Calculated properties

SrGeS3 (Pm-3m) was studied in SCAN (remark: doubtful: it includes the strain energy of another functional's geometry), where its formation energy equals -0.9 eV/atom.
Within r2SCAN+rVV10, W<sub>2</sub>SnS<sub>5</sub>Te (Cm) (remark: doubtful: it includes the strain energy of another functional's geometry) is found to have a formation energy of -0.5 eV/atom.
Ca2IrO4 (I4/mmm) was studied in r2SCAN+D3(BJ), where its formation energy equals -2.2 eV/atom.
Sc<sub>4</sub>HfTaCo<sub>6</sub> (I4/mmm) was studied in AM05 (remark: doubtful: it includes the strain energy of another functional's geometry), where its formation energy equals -0.3 eV/atom.
Au<sub>8</sub>SiGe<sub>3</sub>S<sub>12</sub> (P1) was studied in r2SCAN, where its formation energy equals -0.2 eV/atom.
Sr<sub>2</sub>Pt<sub>3</sub>LiBi<sub>4</sub> (P-4m2) was studied in LDA (remark: doubtful: it includes the strain energy of another functional's geometry), where its formation energy equals -0.6 eV/atom.
Within r2SCAN, vacancy-ordered double perovskite Rb<sub>2</sub>SeBr<sub>6</sub> (Fm-3m) is found to have a formation energy of -1.2 eV/atom.
BaSr<sub>3</sub>Au<sub>4</sub>Pb<sub>4</sub> (C2/m) was studied in SevenNet-l3i5 (machine-learned potential), where its formation energy equals -0.6 eV/atom.